When AgCuGa2Se4 in No. 82 is calculated with PET-MAD-S 1.6+D3(BJ) (machine-learned potential), the shear modulus (Hill average) is 21.01 GPa, the Young's modulus (Hill average) is 56.63 GPa, the energy of mixing from CuGaSe2 and AgGaSe2 in the I-42d structure is 9.286 meV/atom, the Poisson's ratio (Hill average) is 0.348, the longitudinal speed of sound in a polycrystal is 3.983 km/s and the transverse speed of sound in a polycrystal is 1.925 km/s. We ran rigid-ion Morse (force field) on Sr4SiGeO8 in Pc and found that its shear modulus (Hill average) is 33.61 GPa, its Young's modulus (Hill average) is 87.07 GPa, its highest zone-centre vibration of the computed cell is 887.4 cm⁻¹, its energy of mixing from Sr2SiO4 and Sr2GeO4 in the P21/c structure is 2.901 meV/atom, its Poisson's ratio (Hill average) is 0.295 and its longitudinal speed of sound in a polycrystal is 5.044 km/s. When MnPt2Se6 in No. 12 is calculated with rVV10, the shear modulus (Hill average) is 15.31 GPa, the Young's modulus (Hill average) is 40.28 GPa, the largest spin moment on one atom is 3.062 μB and the Poisson's ratio (Hill average) is 0.315. We ran PET-OMat-S (machine-learned potential) on CaCo4Sn6 in No. 121 and found that its shear modulus (Hill average) is 50.79 GPa, its Young's modulus (Hill average) is 129.6 GPa, its elastic constant C11 is 177.8 GPa, its elastic constant C12 is 42.80 GPa, its elastic constant C13 is 58.71 GPa and its elastic constant C33 is 190.7 GPa. When AlAu2Ga3Ti2 in No. 69 is calculated with PET-MAD-S 1.6 (machine-learned potential), the shear modulus (Hill average) is 48.43 GPa, the Young's modulus (Hill average) is 126.2 GPa, the highest zone-centre vibration of the computed cell is 326.2 cm⁻¹, the energy of mixing from TiAuAl2 and TiAuGa2 in the P4/mmm structure is 1.009 meV/atom, the Poisson's ratio (Hill average) is 0.303 and the longitudinal speed of sound in a polycrystal is 4.235 km/s. We ran PET-OMat-S (machine-learned potential) on Mo3Rh in No. 223 and found that its shear modulus (Hill average) is 79.76 GPa, its Young's modulus (Hill average) is 215.7 GPa, its elastic constant C11 is 379.7 GPa, its elastic constant C12 is 175.8 GPa, its elastic constant C44 is 67.63 GPa and its Poisson's ratio (Hill average) is 0.352. We ran SevenNet-l3i5 (machine-learned potential) on Ag4BrCl5Cs2 in No. 38 and found that its shear modulus (Hill average) is 4.14 GPa, its Young's modulus (Hill average) is 10.68 GPa, its highest zone-centre vibration of the computed cell is 221.4 cm⁻¹, its energy of mixing from CsAg2Br3 and CsAg2Cl3 in the Cmcm structure is -1.966 meV/atom, its Poisson's ratio (Hill average) is 0.290 and its longitudinal speed of sound in a polycrystal is 1.902 km/s. We ran MACE-MPA-0 (machine-learned potential) on Ag8Ga2Sb in No. 12 and found that its shear modulus (Hill average) is 15.51 GPa, its Young's modulus (Hill average) is 43.29 GPa, its highest zone-centre vibration of the computed cell is 135.4 cm⁻¹, its Poisson's ratio (Hill average) is 0.396, its longitudinal speed of sound in a polycrystal is 3.127 km/s and its transverse speed of sound in a polycrystal is 1.300 km/s.